## zinc-blende Si0.5Ge0.5, (001) in-plane biaxial strain of -2.25%
PBEsol results
calculated band gap: 0.2 eV
expt.: Si0.5Ge0.5 (alloy, amorphous): optical gap = 1.43 eV (film, hydrogenated a-Si,Ge:H, about 50 at.% Ge, magnetron sputtered, Tauc plot)

## ordered MnNiSi0.5Ge0.5 (Pmc21)
PBE results
enthalpy of formation: -0.4 eV per atom